DFT results

TASK predicts that interstitial H near the interface of amorphous HfO2 on amorphous InGa3Zn2O8 (6.3 Å into the amorphous InGa3Zn2O8 from interface 1, bonded to 1 O at charge +1, bonded to 1 Ga + 1 Zn at charge -1) (remark: one site in one model; one charge is only metastable; the glass itself may hold the carrier; includes a wider rearrangement of the stack; not converged with the cell's size; the same calculation in HSE06 missed its lab check) has a thermodynamic charge-state transition energy (+1/-1) measured from the valence band top of amorphous InGa<sub>3</sub>Zn<sub>2</sub>O<sub>8</sub> of 2.93 eV.

DFT (r2SCAN) predicts that interstitial O near the a-Al<sub>2</sub>O<sub>3</sub>/a-InGa<sub>3</sub>Zn<sub>2</sub>O<sub>8</sub> interface (0.9 Å into the amorphous InGa3Zn2O8 from interface 2, bonded to 1 Al + 1 In + 1 O at charge +2, bonded to 1 Ga + 1 In + 1 Zn at charge -2) (remark: one site in one model; the glass itself may hold the carrier; includes a wider rearrangement of the stack; the defect moves or rebonds away from this site; not converged with the cell's size; its depth differs with its charge; the same calculation in HSE06 missed its lab check) has a thermodynamic charge-state transition energy (0/-2) measured from the valence band top of amorphous InGa<sub>3</sub>Zn<sub>2</sub>O<sub>8</sub> of 0.58 eV.